Computed values

LaIn3Bi2(001) surface [C2/c, #15], thickness t = 18.4 Å by DFT (r2SCAN) → work function 3.95 eV